Relaxed structures from a DFT study of F on O's site next to Zr on Y's site in Y2O3 (Ia-3)

They can include metastable forms and reference structures, such as a clean host or a free molecule. Learned potentials proposed many of the starting structures, and made any amorphous part.

A periodic cell (FO95Y63Zr, charge -1, net moment 1 μB), relaxed in DD-r2SCAN (26.7% exact exchange):
160
Lattice="0 -10.5661 -10.5661 10.5661 0 10.5661 -10.5661 -10.5661 0" pbc="T T T"
O -4.018 -14.198 -9.359
O -1.571 -11.813 -9.426
O -6.541 -17.103 -8.903
Y -4.98 -15.764 -8.028
Y -2.635 -13.181 -7.966
Y -7.928 -18.506 -7.906
Y -0.342 -10.558 -7.924
O 1.253 -9.416 -6.865
O -4.102 -11.827 -6.812
O -6.409 -14.572 -6.703
O -3.616 -14.581 -6.582
O -1.17 -12.143 -6.56
O -6.45 -19.556 -6.536
O -4.164 -17.43 -6.544
O -8.969 -17.106 -6.426
O -1.622 -9.299 -6.433
Y -0.003 -7.924 -5.621
Zr -5.014 -13.554 -5.376
Y -7.918 -15.475 -5.284
Y -2.671 -10.914 -5.297
Y 2.637 -10.222 -5.27
Y -2.779 -16.125 -5.194
Y -0.011 -13.207 -4.953
Y -5.28 -18.498 -4.932
O -3.681 -19.907 -4.119
O -6.883 -17.084 -4.133
O -1.517 -14.598 -4.139
O -4.214 -12.164 -4.062
O 1.571 -11.82 -4.139
O -3.697 -9.305 -4.124
O -1.181 -17.448 -3.998
O -6.488 -14.111 -4.043
O 1.149 -8.955 -4.011
O -1.165 -6.885 -4.018
O -9.298 -14.673 -3.694
O 1.28 -14.692 -3.697
O -1.322 -11.732 -3.697
O 4.009 -9.413 -3.667
O -4.031 -17.149 -3.596
Y -5.549 -15.782 -2.734
Y -2.716 -13.314 -2.715
Y 2.629 -13.198 -2.666
Y 0.313 -10.569 -2.652
Y -0.34 -5.279 -2.656
Y -2.628 -18.524 -2.632
Y -0.326 -15.855 -2.638
Y -7.939 -13.18 -2.632
Y -4.957 -10.565 -2.636
Y 5.624 -10.589 -2.626
Y -2.65 -7.924 -2.639
Y 2.657 -7.903 -2.641
O -1.252 -19.998 -1.573
O 1.284 -16.988 -1.575
O -6.561 -11.708 -1.59
O 4 -11.732 -1.596
O -1.279 -9.405 -1.604
O 1.268 -6.426 -1.61
O -4.027 -14.719 -1.513
O 3.636 -14.59 -1.265
O -1.186 -14.266 -1.283
O 1.138 -12.156 -1.285
O -9.42 -12.146 -1.272
O -4.135 -8.97 -1.269
O 4.136 -6.883 -1.272
O -1.142 -3.677 -1.286
O -6.886 -14.564 -1.191
O 6.885 -11.85 -1.151
O -3.697 -11.845 -1.19
O 1.592 -9.29 -1.163
O 6.441 -8.995 -1.247
O -1.595 -6.549 -1.175
O -1.591 -17.132 -1.138
Y 0.018 -18.472 -0.324
Y 5.221 -13.279 -0.313
Y -5.284 -13.212 -0.337
Y -0.003 -7.92 -0.347
Y -2.64 -15.52 0.011
Y -7.925 -10.903 0.008
Y 2.635 -10.893 -0.005
Y -2.652 -10.228 -0.006
Y 7.924 -10.235 -0.004
Y 2.662 -5.617 -0.027
Y -2.624 -4.927 -0.017
Y 2.721 -16.141 0.065
Y -0.036 -13.198 0.315
Y 5.277 -7.914 0.326
Y 0.012 -2.639 0.338
Y -5.283 -7.934 0.362
O 1.497 -14.598 1.114
O -3.689 -6.528 1.138
O 1.62 -4.008 1.142
O -1.618 -11.827 1.158
O -6.892 -9.318 1.166
O 3.685 -9.278 1.162
O 6.88 -6.563 1.166
O 1.169 -17.448 1.291
O -4.139 -14.243 1.29
O -6.439 -12.168 1.272
O 4.156 -12.081 1.269
O -1.162 -8.959 1.263
O 9.409 -8.95 1.28
O 1.164 -6.881 1.259
O -1.293 -14.69 1.616
O 1.281 -11.751 1.578
O -4.019 -9.408 1.604
O 6.555 -9.433 1.629
O 4.016 -6.433 1.601
O -1.236 -4.11 1.577
O 1.271 -1.151 1.605
Y 2.729 -13.353 2.477
Y 0.325 -15.852 2.639
Y -2.649 -13.207 2.641
Y -5.63 -10.567 2.649
Y -0.334 -10.565 2.631
Y 4.973 -10.56 2.634
Y 2.636 -7.914 2.635
Y 7.923 -7.923 2.644
Y 0.333 -5.279 2.638
Y 5.624 -5.283 2.643
Y 2.642 -2.642 2.638
Y -2.663 -7.882 2.663
O -4.017 -11.722 3.682
O 1.245 -9.376 3.687
O -1.283 -6.417 3.674
O 9.288 -6.441 3.685
O 4.015 -4.127 3.67
O 1.212 -14.254 3.976
O -1.149 -12.167 4.005
F 3.395 -11.716 3.962
O 4.119 -9.007 4.035
O 6.426 -6.893 4.019
O 1.155 -3.673 4.002
O -1.615 -9.295 4.12
O 1.598 -6.543 4.123
O 6.883 -4.02 4.131
O 3.675 -1.271 4.133
Y -0.055 -7.875 4.931
Y 5.281 -2.642 4.932
Y -2.642 -10.913 5.28
Y 2.571 -10.128 5.333
Y 7.918 -5.627 5.285
Y 2.636 -4.932 5.274
Y 0.016 -13.199 5.598
Y 5.276 -7.926 5.635
O 1.603 -11.798 6.418
O 3.674 -6.549 6.434
O 8.977 -4.011 6.417
O 4.124 -3.673 6.519
O 6.441 -1.617 6.548
O 1.139 -8.925 6.56
O -1.256 -11.725 6.877
O 3.993 -9.386 6.906
O 6.546 -6.447 6.876
Y 0.335 -10.553 7.934
Y 4.928 -5.272 7.907
Y 7.917 -2.64 7.927
Y 2.639 -7.884 7.964
O 6.545 -4.14 8.944
O 4.147 -6.871 9.316
O 1.608 -9.289 9.414

A periodic cell (FO95Y63Zr, charge +1, net moment 1 μB), relaxed in r2SCAN:
160
Lattice="0 -10.6089 -10.6089 10.6089 0 10.6089 -10.6089 -10.6089 0" pbc="T T T"
O -1.611 -11.882 -9.444
O -4.145 -14.305 -9.329
O -6.579 -17.067 -9.002
Y -7.96 -18.566 -7.951
Y -4.966 -15.907 -7.952
Y -2.656 -13.26 -7.956
Y -0.345 -10.612 -7.951
O -6.586 -14.723 -6.905
O -4.049 -11.77 -6.896
O 1.27 -9.451 -6.912
O -6.465 -19.607 -6.578
O -4.143 -17.52 -6.577
O -1.167 -12.217 -6.573
O -9.004 -17.196 -6.46
O -3.698 -14.639 -6.451
O -1.619 -9.336 -6.454
Y -5.301 -13.269 -5.633
Y -0.001 -7.96 -5.644
Y -2.656 -16.26 -5.306
Y -7.957 -15.573 -5.303
Y -2.653 -10.958 -5.302
Y 2.652 -10.263 -5.302
Y -5.303 -18.57 -4.959
Y 0.005 -13.255 -4.958
O -3.696 -19.946 -4.14
O -6.906 -17.188 -4.144
O -1.6 -14.649 -4.146
O 1.613 -11.884 -4.141
O -3.763 -9.347 -4.145
O -1.126 -17.546 -4.022
O -6.453 -14.311 -4.023
O -4.129 -12.236 -4.013
O 1.158 -8.999 -4.027
O -1.165 -6.909 -4.03
O -4.016 -17.076 -3.692
O 1.278 -14.758 -3.691
O -9.324 -14.716 -3.699
O -1.275 -11.766 -3.692
O 4.031 -9.453 -3.692
Y -2.651 -18.577 -2.651
Y -5.639 -15.921 -2.651
Y -0.349 -15.906 -2.653
Y -2.631 -13.284 -2.651
Y -2.649 -7.951 -2.65
Y 2.653 -7.956 -2.652
Y -0.337 -5.289 -2.662
Y -7.93 -13.263 -2.648
Y 2.655 -13.258 -2.644
Y -4.872 -10.669 -2.59
Y 0.349 -10.607 -2.648
Y 5.65 -10.614 -2.649
O -1.255 -20.066 -1.612
O 1.272 -17.068 -1.615
O -4.023 -14.757 -1.607
O 4.034 -11.769 -1.59
O -6.555 -11.743 -1.619
O -1.274 -9.444 -1.609
O 1.276 -6.454 -1.611
O -1.154 -14.315 -1.274
O -9.442 -12.203 -1.293
O 1.163 -12.218 -1.277
O -4.134 -9.008 -1.266
O 6.471 -9.004 -1.267
O 4.147 -6.911 -1.27
O -1.154 -3.693 -1.278
O -1.602 -17.196 -1.157
O -6.904 -14.63 -1.157
O 3.703 -14.643 -1.152
O 6.919 -11.887 -1.157
O 1.614 -9.328 -1.152
O -1.612 -6.576 -1.167
O -3.671 -11.89 -1.148
Y -0.01 -18.568 -0.333
Y -5.299 -13.271 -0.336
Y 5.305 -13.256 -0.328
Y 0.001 -7.954 -0.339
Y 2.655 -16.244 0.022
Y -2.651 -15.58 0.002
Y -7.949 -10.941 -0.003
Y 2.653 -10.943 0.007
Y -2.626 -10.255 0.027
Y 7.956 -10.27 0.002
Y 2.65 -5.641 -0.008
Y -2.651 -4.958 -0.001
Y -0.001 -13.263 0.34
Y -5.303 -7.956 0.347
Y 5.307 -7.957 0.344
Y -0.001 -2.643 0.337
O 1.606 -14.63 1.174
O -1.609 -11.891 1.17
O -6.917 -9.328 1.154
O 3.701 -9.321 1.202
O -3.696 -6.577 1.162
O 6.913 -6.586 1.163
O 1.605 -4.02 1.152
O 1.16 -17.521 1.269
O -4.16 -14.318 1.267
O -6.467 -12.21 1.263
O 4.146 -12.203 1.319
O -1.146 -9.008 1.287
O 9.446 -9.002 1.277
O 1.166 -6.902 1.279
O -1.282 -14.761 1.604
O 1.266 -11.759 1.573
O 6.569 -9.457 1.626
O -4.03 -9.445 1.612
O 4.033 -6.456 1.608
O -1.276 -4.135 1.607
O 1.274 -1.146 1.594
Y -2.672 -13.272 2.649
Y 0.342 -5.284 2.647
Y 5.644 -5.298 2.647
Y 2.651 -2.642 2.647
Y 0.333 -15.921 2.654
Y 2.596 -13.233 2.687
Y -0.343 -10.668 2.687
Y -5.653 -10.606 2.654
Y 4.953 -10.602 2.673
Y -2.649 -7.962 2.652
Y 7.96 -7.962 2.65
Y 2.661 -7.906 2.651
O 1.269 -9.392 3.649
O -4.049 -11.771 3.695
O -1.271 -6.461 3.698
O 9.318 -6.468 3.698
O 4.024 -4.143 3.69
O 1.146 -14.343 4.034
O -1.232 -12.26 4.032
O 6.422 -6.946 4.024
O 1.161 -3.684 4.03
O 1.604 -6.556 4.146
O 6.895 -4.045 4.142
O 3.69 -1.274 4.143
O 3.664 -11.834 4.222
O -1.591 -9.341 4.156
O 3.986 -9.1 4.168
Y -0.011 -7.927 4.942
Y 5.3 -2.651 4.96
Zr 2.386 -10.408 5.062
Y -2.66 -10.961 5.304
Y 7.965 -5.635 5.307
Y 2.651 -4.946 5.301
Y 0.032 -13.219 5.612
Y 5.312 -7.935 5.617
O 1.296 -9.092 6.445
O 9.014 -4.018 6.444
O 1.717 -11.819 6.464
O 3.695 -6.609 6.453
O 4.147 -3.707 6.582
O 6.47 -1.611 6.581
O -1.237 -11.759 6.903
O 6.569 -6.473 6.896
F 4.066 -9.437 7.053
Y 0.371 -10.605 7.95
Y 2.594 -7.879 7.966
Y 4.966 -5.298 7.96
Y 7.971 -2.649 7.95
O 6.581 -4.143 8.997
O 4.126 -6.93 9.318
O 1.617 -9.313 9.407

A periodic cell (FO95Y63Zr), relaxed in r2SCAN:
160
Lattice="0 -10.6089 -10.6089 10.6089 0 10.6089 -10.6089 -10.6089 0" pbc="T T T"
O -1.609 -11.88 -9.443
O -4.144 -14.303 -9.324
O -6.579 -17.066 -8.995
Y -7.959 -18.566 -7.952
Y -2.657 -13.259 -7.953
Y -0.345 -10.611 -7.951
Y -4.971 -15.903 -7.946
O -6.589 -14.716 -6.894
O -4.04 -11.769 -6.898
O 1.271 -9.455 -6.913
O -6.465 -19.607 -6.577
O -4.142 -17.519 -6.574
O -1.164 -12.216 -6.574
O -9 -17.211 -6.458
O -3.694 -14.638 -6.451
O -1.616 -9.34 -6.455
Y -5.304 -13.265 -5.63
Y -0.002 -7.96 -5.645
Y -2.651 -16.264 -5.31
Y -7.959 -15.577 -5.305
Y -2.654 -10.958 -5.301
Y 2.653 -10.261 -5.302
Y -5.299 -18.571 -4.958
Y 0.006 -13.253 -4.958
O -3.7 -19.948 -4.136
O -6.902 -17.192 -4.145
O -1.599 -14.647 -4.149
O 1.615 -11.883 -4.147
O -3.747 -9.349 -4.144
O -1.125 -17.542 -4.021
O -6.448 -14.315 -4.018
O -4.12 -12.237 -4.008
O 1.16 -8.998 -4.03
O -1.161 -6.911 -4.029
O -4.012 -17.077 -3.692
O 1.276 -14.754 -3.692
O -9.317 -14.712 -3.698
O -1.271 -11.766 -3.693
O 4.031 -9.455 -3.691
Y -2.645 -18.58 -2.656
Y -5.637 -15.922 -2.652
Y -0.351 -15.906 -2.654
Y -2.629 -13.283 -2.65
Y 2.652 -7.953 -2.652
Y -0.335 -5.277 -2.672
Y -7.927 -13.267 -2.639
Y 2.655 -13.255 -2.644
Y -4.855 -10.666 -2.577
Y 0.35 -10.604 -2.648
Y 5.652 -10.615 -2.646
Y -2.645 -7.949 -2.646
O -1.255 -20.063 -1.608
O 1.266 -17.055 -1.604
O -4.021 -14.757 -1.611
O 4.035 -11.77 -1.594
O -6.542 -11.744 -1.609
O -1.266 -9.445 -1.606
O 1.28 -6.451 -1.617
O -1.157 -14.319 -1.278
O -9.436 -12.202 -1.28
O 1.157 -12.221 -1.295
O -4.113 -9.006 -1.251
O 6.474 -9.002 -1.269
O 4.15 -6.914 -1.275
O -1.152 -3.69 -1.274
O -1.606 -17.197 -1.158
O -6.894 -14.634 -1.151
O 6.916 -11.885 -1.151
O 1.616 -9.325 -1.159
O -1.607 -6.572 -1.165
O 3.699 -14.636 -1.149
O -3.656 -11.893 -1.138
Y -0.01 -18.565 -0.332
Y -5.296 -13.271 -0.335
Y 5.299 -13.252 -0.317
Y 0.005 -7.953 -0.329
Y 2.653 -16.233 0.031
Y -2.654 -15.583 0.002
Y -7.945 -10.937 -0.007
Y 2.655 -10.94 0.005
Y 7.956 -10.269 0.002
Y 2.651 -5.641 -0.008
Y -2.65 -4.958 0.002
Y -2.601 -10.255 0.052
Y -0.005 -13.26 0.335
Y -5.298 -7.952 0.345
Y 5.307 -7.956 0.343
Y 0 -2.64 0.338
O 1.608 -4.014 1.15
O 1.587 -14.63 1.179
O -1.606 -11.9 1.184
O -6.914 -9.325 1.152
O 3.706 -9.315 1.187
O -3.697 -6.575 1.166
O 6.918 -6.59 1.166
O 1.163 -17.528 1.271
O -4.172 -14.331 1.262
O -6.465 -12.208 1.264
O 4.137 -12.194 1.325
O -1.141 -8.994 1.29
O 9.448 -9 1.28
O 1.173 -6.885 1.274
O 1.259 -11.76 1.518
O -1.294 -14.769 1.6
O 6.574 -9.457 1.622
O -4.029 -9.445 1.619
O 4.042 -6.444 1.594
O -1.274 -4.132 1.609
O 1.277 -1.14 1.595
Y -2.686 -13.27 2.64
Y 0.347 -5.285 2.647
Y 2.652 -2.639 2.645
Y 0.326 -15.925 2.65
Y 2.548 -13.19 2.725
Y -5.654 -10.603 2.654
Y 4.953 -10.592 2.679
Y -2.632 -7.974 2.653
Y 7.956 -7.963 2.657
Y 2.675 -7.905 2.666
Y 5.643 -5.303 2.65
Y -0.282 -10.718 2.771
O 1.264 -9.321 3.62
O -4.067 -11.77 3.695
O -1.268 -6.46 3.697
O 9.317 -6.474 3.701
O 4.022 -4.139 3.688
O 1.134 -14.392 4.038
O -1.3 -12.304 4.047
O 6.428 -6.944 4.03
O 1.16 -3.673 4.027
O 4.023 -9.071 4.128
O 1.607 -6.533 4.147
O 6.883 -4.048 4.144
O 3.684 -1.272 4.143
O 3.693 -11.829 4.235
O -1.596 -9.349 4.167
Y 0.005 -7.936 4.936
Zr 2.319 -10.5 5.035
Y 5.299 -2.65 4.96
Y -2.66 -10.969 5.306
Y 7.964 -5.631 5.313
Y 2.651 -4.937 5.301
Y 0.069 -13.169 5.573
Y 5.299 -7.947 5.618
O 1.285 -9.101 6.449
O 1.742 -11.823 6.512
O 3.69 -6.593 6.452
O 8.999 -4.024 6.455
O 4.149 -3.701 6.585
O 6.466 -1.613 6.584
O -1.238 -11.758 6.913
O 6.569 -6.473 6.904
F 4.156 -9.313 7.2
Y 0.374 -10.602 7.948
Y 7.978 -2.654 7.944
Y 2.583 -7.87 7.958
Y 4.966 -5.298 7.963
O 6.579 -4.143 9.007
O 4.121 -6.914 9.327
O 1.614 -9.306 9.413

A periodic cell (FO95Y63Zr, charge -1, net moment 1 μB), relaxed in r2SCAN:
160
Lattice="0 -10.6089 -10.6089 10.6089 0 10.6089 -10.6089 -10.6089 0" pbc="T T T"
O -1.577 -11.864 -9.467
O -4.04 -14.257 -9.394
O -6.57 -17.166 -8.94
Y -4.999 -15.829 -8.059
Y -2.644 -13.234 -7.999
Y -0.342 -10.6 -7.956
Y -7.96 -18.58 -7.938
O 1.26 -9.456 -6.893
O -4.118 -11.878 -6.838
O -6.437 -14.628 -6.735
O -6.474 -19.634 -6.565
O -4.183 -17.501 -6.57
O -3.631 -14.641 -6.603
O -1.173 -12.193 -6.59
O -1.628 -9.335 -6.457
O -9.005 -17.178 -6.45
Y -0.002 -7.956 -5.642
Zr -5.034 -13.6 -5.406
Y -7.949 -15.538 -5.308
Y -2.681 -10.957 -5.318
Y 2.647 -10.264 -5.292
Y -2.788 -16.193 -5.211
Y -5.302 -18.572 -4.952
Y -0.01 -13.26 -4.975
O -6.911 -17.155 -4.151
O -1.522 -14.656 -4.159
O 1.578 -11.87 -4.158
O -3.695 -19.985 -4.138
O -6.505 -14.171 -4.059
O -4.234 -12.212 -4.078
O -3.711 -9.341 -4.143
O -1.184 -17.52 -4.013
O 1.152 -8.991 -4.025
O -1.168 -6.913 -4.033
O 1.288 -14.754 -3.711
O -9.33 -14.736 -3.709
O -1.33 -11.777 -3.715
O 4.024 -9.452 -3.682
O -4.047 -17.215 -3.61
Y -5.572 -15.845 -2.743
Y -2.728 -13.369 -2.728
Y 2.64 -13.251 -2.676
Y 0.313 -10.612 -2.664
Y 2.668 -7.935 -2.651
Y -0.339 -5.3 -2.667
Y -2.639 -18.6 -2.642
Y -0.326 -15.919 -2.648
Y -7.97 -13.233 -2.644
Y -4.979 -10.607 -2.646
Y 5.646 -10.632 -2.637
Y -2.661 -7.956 -2.649
O -1.259 -20.083 -1.579
O 1.291 -17.055 -1.582
O -6.59 -11.754 -1.598
O 4.015 -11.778 -1.603
O -1.287 -9.445 -1.61
O 1.276 -6.451 -1.616
O -4.042 -14.78 -1.519
O 3.652 -14.648 -1.265
O -1.189 -14.327 -1.29
O -9.46 -12.196 -1.281
O 1.14 -12.206 -1.294
O -4.153 -9.004 -1.276
O 6.465 -9.031 -1.254
O 4.155 -6.912 -1.278
O -1.145 -3.692 -1.293
O -6.914 -14.622 -1.194
O -3.714 -11.894 -1.192
O 6.913 -11.9 -1.154
O 1.597 -9.326 -1.166
O -1.601 -6.578 -1.177
O -1.598 -17.205 -1.141
Y 0.018 -18.548 -0.325
Y -5.305 -13.264 -0.337
Y 5.243 -13.33 -0.316
Y -0.003 -7.953 -0.347
Y -2.651 -15.584 0.011
Y -7.956 -10.946 0.008
Y 2.645 -10.936 -0.006
Y -2.663 -10.27 -0.006
Y 7.955 -10.278 -0.003
Y 2.673 -5.64 -0.027
Y -2.635 -4.948 -0.017
Y 2.73 -16.208 0.065
Y -0.038 -13.252 0.314
Y 5.297 -7.946 0.327
Y 0.013 -2.65 0.338
Y -5.304 -7.966 0.362
O 1.503 -14.655 1.116
O -3.704 -6.555 1.142
O 1.626 -4.023 1.144
O -1.626 -11.877 1.161
O -6.92 -9.353 1.169
O 3.699 -9.315 1.166
O 6.907 -6.592 1.169
O 1.171 -17.519 1.298
O -4.159 -14.301 1.298
O -6.463 -12.217 1.279
O 4.174 -12.132 1.276
O -1.165 -8.996 1.27
O 9.449 -8.987 1.287
O 1.167 -6.91 1.266
O -1.3 -14.752 1.623
O 1.286 -11.796 1.583
O 6.583 -9.475 1.637
O -4.034 -9.447 1.61
O 4.03 -6.457 1.608
O -1.244 -4.129 1.584
O 1.278 -1.154 1.611
Y 2.737 -13.405 2.486
Y 0.325 -15.917 2.65
Y -0.334 -10.608 2.64
Y 4.993 -10.603 2.646
Y 2.646 -7.947 2.646
Y 0.334 -5.301 2.648
Y 2.653 -2.653 2.649
Y -2.659 -13.26 2.652
Y -5.652 -10.609 2.66
Y 7.955 -7.955 2.655
Y -2.674 -7.913 2.675
Y 5.646 -5.305 2.654
O -4.032 -11.767 3.697
O 1.251 -9.416 3.702
O 9.324 -6.465 3.7
O -1.29 -6.441 3.689
O 4.029 -4.146 3.685
O 1.214 -14.313 3.991
O -1.151 -12.217 4.019
F 3.408 -11.767 3.983
O 4.137 -9.041 4.05
O 6.451 -6.921 4.033
O 1.158 -3.687 4.016
O -1.622 -9.33 4.139
O 1.604 -6.571 4.142
O 6.911 -4.034 4.151
O 3.689 -1.278 4.152
Y -0.055 -7.907 4.951
Y 5.303 -2.652 4.953
Y -2.652 -10.957 5.302
Y 7.951 -5.649 5.307
Y 2.646 -4.953 5.296
Y 2.581 -10.169 5.356
Y 0.017 -13.252 5.619
Y 5.298 -7.958 5.657
O 1.61 -11.848 6.442
O 9.015 -4.026 6.441
O 3.689 -6.576 6.459
O 4.144 -3.688 6.548
O 1.142 -8.961 6.588
O 6.465 -1.623 6.577
O -1.263 -11.771 6.904
O 4.008 -9.424 6.936
O 6.575 -6.471 6.904
Y 4.949 -5.294 7.939
Y 0.335 -10.597 7.966
Y 2.649 -7.915 7.997
Y 7.95 -2.65 7.958
O 6.574 -4.158 8.98
O 4.165 -6.899 9.352
O 1.614 -9.325 9.455
